DFT results

Task: estimate the GFN1-xTB (tight binding) result for In$_{3}$P$_{2}$As (Imm2).
Answer: bulk modulus 62 GPa